* gas-phase dissociative electron attachment e⁻ + FeCp(OH) → FeCp⁻ + OH: CCSD(T)//ωB97X-D3(BJ) (remark: not checked against measurements) thermochemical threshold at 0 K 3.80 eV
* zinc-blende ZnS, interstitial H (H_i), defect charge of -1: DFT (r2SCAN) (remark: such values missed their lab check, which had only other elements) mean initial-state S 2p binding energy shift of 2 atoms at 4.5 Å from the defect centre, relative to the pristine crystal -0.63 eV
* loss of one O atom from adsorbed MoO2I2 to the Mo(110) surface, leaving MoOI2* and O*, at a hydrogen precoverage of 10.7 atoms per nm², supercell area of 1.12 nm²: optB88-vdW//rev-vdW-DF2 (remark: the same calculation in rev-vdW-DF2 missed its lab check on clean surfaces' barriers; it may split as it lands) activation energy (Ea) relative to the adsorbed reactant state 0.23 eV
* C on Hf's site near the interface of amorphous HfO2 on amorphous SiO2, 0.1 Å into the amorphous SiO2 from interface 2, at a site bonded to 7 O: TASK (remark: one site in one model; a metastable level in HSE06; includes a wider rearrangement of the stack; not converged with the cell's size; the same calculation in HSE06 missed its lab check) Fermi level above the amorphous HfO2 VBM at which charge states +1 and 0 have equal formation energy 0.01 eV, Fermi level above the amorphous HfO2 VBM at which charge states 0 and -1 have equal formation energy 4.44 eV, Fermi level above the amorphous HfO2 VBM at which charge states -1 and -2 have equal formation energy 2.19 eV, Fermi level above the amorphous HfO2 VBM at which charge states -2 and -3 have equal formation energy 4.98 eV, Fermi level above the amorphous HfO2 VBM at which charge states -3 and -4 have equal formation energy 3.81 eV
* MoOBr3 adsorbed on Si-terminated Mo5Si3(110): rev-vdW-DF2 zero-point energy change on adsorption (ΔZPE) 0.03 eV, Bader net charge Q_ads -1.63 e, work function shift on adsorption at 1 adsorbate per 1.01 nm² 0.66 eV, highest harmonic vibrational frequency of the adsorbate 698 cm-1
* OH/H-terminated AlN(10-10) (one OH on each surface Al, one H on each surface N), band of the O-H stretch of hydrogen-bonded OH bonded to Al and Hf (one mode per cell) at the reacting site after the step O-H* + Hf(NMe2)4 → O-Hf(NMe2)3* + HNMe2, 0.9 nm² surface cell: rev-vdW-DF2 (remark: the product may have lower forms) band position (harmonic approximation) 3387 cm-1
* indium gallium zinc oxide (R3m), Ga-site Be (Be_Ga), ordered approximant, net defect charge +1 e, 1×10²⁶ defects/m³, e-ph scattering omitted: PBEsol (partly with r2SCAN force constants) + T-matrix and Boltzmann transport (remark: the same calculation in r2SCAN missed its lab check on dopants that give free carriers; the real, disordered material conducts heat much less well) mean inverse phonon lifetime at 0.5 THz from the defect mass difference alone 0.0048 ns⁻¹, mean inverse phonon lifetime at 1 THz from the defect mass difference alone 0.074 ns⁻¹, mean inverse phonon lifetime at 1.5 THz from the defect mass difference alone 0.39 ns⁻¹, mean inverse phonon lifetime at 2 THz from the defect mass difference alone 0.90 ns⁻¹, mean inverse phonon lifetime at 3 THz from the defect mass difference alone 1.8 ns⁻¹, mean inverse phonon lifetime at 4 THz from the defect mass difference alone 5.4 ns⁻¹
* beta-Si3N4 (P63/m), Pd on Si's site, charge +1, spin 1/2, about Cs symmetry, nucleus: N with 3 Si at 1.73 to 1.74 Å, 4.51 Å from the atom with the most spin, mean of 2 alike: r2SCAN on HSE06 geometries (remark: in a test radical the isotropic part was over 25% off the all-electron value) isotropic ¹⁴N hfcc 4.71 MHz, ¹⁴N anisotropic hyperfine constant b (A∥ = a + 2b) 2.07 MHz
* gas-phase dissociative electron attachment e⁻ + IrCp(NH3) → Ir(NH3) + Cp⁻: CCSD(T)//ωB97X-D3(BJ) (remark: not checked against measurements) thermochemical threshold at 0 K 1.80 eV
* the gas-phase dissociative ionization e⁻ + SeH(OSiMe3) → Se(OSiMe3) + H⁺ + 2 e⁻: B2GP-PLYP-D3(BJ)//ωB97X-D3(BJ) (remark: not checked against measurements) thermochemical threshold at 0 K 16.44 eV
* clean TiN(100) surface, Si atom (in C4H12NSi; bonded to 2 H and N, and to N of the surface) of the adsorbed product of the step SiH2(NEt2)2 → SiH2(NEt2)* + NEt2*, adsorption density 0.86 nm⁻²: r2SCAN on r2SCAN+rVV10 geometries (remark: the program warned about the relaxation's electronic state; the product may have lower forms; the hole is probably overscreened in this small cell) Bader charge on core-ionised Si, counting the hole's positive charge 2.14 e, Bader electrons gained by the adsorbate upon core-hole creation (overestimates the charge transfer) 0.85
* Sb substituting for Cu at the Σ9 (221)[1-10] symmetric tilt grain boundary in fcc Cu, 0.39 nm² of GB area per Sb atom, stretched perpendicular to the GB plane at 0 K, in-plane lattice parameters fixed, bicrystal of 80 sites, 5.1 Å minimum width, GBs 12 Å apart, strain measured from the undoped bicrystal length, tension taken as positive: DFT (r2SCAN) normal stress at 14.25% strain 12.9 GPa